First-principles data

Formula, Symmetry, Theory, ΔE relative to the rutile structure [meV/atom]
beta-cristobalite SiO2, I-42d, GGA-PBEsol, -63.05